First-principles data

anti-NiAs-type rhodium monoboride / HSE06 / lowest optical-branch frequency at the BZ center (negative for an imaginary mode): 213.3 cm-1
rhombohedral Al5P3BiSb in R3m / PET-MAD-S 1.6 (machine-learned potential) / lowest optical-branch frequency at the BZ center (negative for an imaginary mode): 35.84 cm-1
tetragonal PbGeTe4 in I422, under biaxial strain of +1% in the (001) plane / PBEsol / lowest optical-branch frequency at the BZ center (negative for an imaginary mode): -91.71 cm-1
monoclinic C2Cl4S2 in P2_1/c / rVV10 / lowest optical-branch frequency at the BZ center (negative for an imaginary mode): 13.41 cm-1
hexagonal YZnGa in P6_3mc, pressure: 12 GPa / HSE12 / lowest optical-branch frequency at the BZ center (negative for an imaginary mode): 139.6 cm-1
Cd2Zn3S2Te3 in R3m, +2.4% biaxial strain in the (0001) plane / HSE06 / lowest optical-branch frequency at the BZ center (negative for an imaginary mode): 27.17 cm-1
trigonal MgScTi in P3m1, using the MgScZr cell parameters / HSE12 / lowest optical-branch frequency at the BZ center (negative for an imaginary mode): 86.52 cm-1
tetragonal AlTlBi2 in I-42d / SevenNet-0 (machine-learned potential) / lowest optical-branch frequency at the BZ center (negative for an imaginary mode): 34.39 cm-1
trigonal HfZrSe2Te2 in P-3m1, under biaxial strain of -1% in the (0001) plane / rVV10 / lowest optical-branch frequency at the BZ center (negative for an imaginary mode): 22.22 cm-1
orthorhombic BeZn3S2Se2 in Cmm2 / PBEsol / lowest optical-branch frequency at the BZ center (negative for an imaginary mode): 78.17 cm-1 / mean high-frequency relative permittivity: 6.459 / isotropically averaged refractive index n(λ → ∞): 2.542
tetragonal WGe2 (tungsten digermanide) in I4/mmm, +1% [110] uniaxial strain / HSE06 / lowest optical-branch frequency at the BZ center (negative for an imaginary mode): 157.1 cm-1
monoclinic Pb2Ge3 in C2/m / PET-OMAD-S (machine-learned potential) (remark: metallic, and in good metals electrons carry most of the heat; the lattice part leaves out scattering by electrons, so may be too high) / lowest optical-branch frequency at the BZ center (negative for an imaginary mode): 29.61 cm-1 / average κ_L at 300 K: 2.482 W/m·K / direction-averaged lattice contribution to the thermal conductivity at 300 K with every element isotopically pure: 2.504 W/m·K
tetragonal IrPt4 in I4/m / HSE06 / lowest optical-branch frequency at the BZ center (negative for an imaginary mode): 82.44 cm-1
tetragonal RuCu3Al4 in P4/mmm / PBEsol / lowest optical-branch frequency at the BZ center (negative for an imaginary mode): 98.64 cm-1
trigonal CsGeSbBr6 in P312 / r2SCAN+D3(BJ) / lowest optical-branch frequency at the BZ center (negative for an imaginary mode): -56.25 cm-1 / mean high-frequency relative permittivity: 3.724 / isotropically averaged refractive index n(λ → ∞): 1.930 / double refraction (n_e − n_o): -0.289
monoclinic Cu5Sn in C2/m / PBEsol / lowest optical-branch frequency at the BZ center (negative for an imaginary mode): 87.75 cm-1
trigonal NbHf2SiC4 in P3m1 / HSE06 / lowest optical-branch frequency at the BZ center (negative for an imaginary mode): 55.74 cm-1
Ga3Al2Sb5 in R3m / r²SCAN / lowest optical-branch frequency at the BZ center (negative for an imaginary mode): 34.67 cm-1 / average κ_L at 300 K: 35.26 W/m·K / κ_ph(300 K) perpendicular to the c axis: 37.66 W/m·K / direction-averaged lattice contribution to the thermal conductivity at 300 K with every element isotopically pure: 36.01 W/m·K
trigonal Zr3S4Te2 in P3m1 / r2SCAN+rVV10 / lowest optical-branch frequency at the BZ center (negative for an imaginary mode): 20.35 cm-1
triclinic Cs2Hg3Zr2S8 in P-1 / HSE06 / lowest optical-branch frequency at the BZ center (negative for an imaginary mode): 15.06 cm-1
tetragonal Cs2CdGeS4 in I-4 / MACE-MPA-0 (machine-learned potential) / lowest optical-branch frequency at the BZ center (negative for an imaginary mode): 38.02 cm-1
Al2TaC3 in P-3m1, +2% biaxial strain in the (10-10) plane / r²SCAN / lowest optical-branch frequency at the BZ center (negative for an imaginary mode): -49.17 cm-1
tetragonal Pd2InTi in P4/mmm / MACE-MPA-0 (machine-learned potential) / lowest optical-branch frequency at the BZ center (negative for an imaginary mode): 74.53 cm-1
ZnTiO3 in Cmc21 / PET-MAD-S 1.6 (machine-learned potential) / lowest optical-branch frequency at the BZ center (negative for an imaginary mode): 57.59 cm-1 / average κ_L at 300 K: 3.352 W/m·K / direction-averaged lattice contribution to the thermal conductivity at 300 K with every element isotopically pure: 3.367 W/m·K
trigonal LaScCu2Ga2 in P-3m1, pressure: 3 GPa / r²SCAN / lowest optical-branch frequency at the BZ center (negative for an imaginary mode): 80.62 cm-1
monoclinic BeMn4Se2Te3 in Cm / r²SCAN (remark: not the ground state) / lowest optical-branch frequency at the BZ center (negative for an imaginary mode): 36.63 cm-1
orthorhombic Pt2CuZn in Cmmm / HSE06 / lowest optical-branch frequency at the BZ center (negative for an imaginary mode): 44.39 cm-1
monoclinic In3Al2SbS6 in C2/m / PET-MAD-S 1.6 (machine-learned potential) / lowest optical-branch frequency at the BZ center (negative for an imaginary mode): -40.03 cm-1
tetragonal YAu2Si2 in I4/mmm / PBEsol / lowest optical-branch frequency at the BZ center (negative for an imaginary mode): 53.98 cm-1
Ba2Zn2BiSbF2 in P4mm / HSE06 / lowest optical-branch frequency at the BZ center (negative for an imaginary mode): 31.34 cm-1
trigonal SrMgZn2Ge2 in P-3m1, under biaxial strain of -1.6% in the (0001) plane / HSE06 / lowest optical-branch frequency at the BZ center (negative for an imaginary mode): 54.86 cm-1
trigonal In4Al2PAs5 in P3m1 / PET-MAD-S 1.6 (machine-learned potential) / lowest optical-branch frequency at the BZ center (negative for an imaginary mode): 31.22 cm-1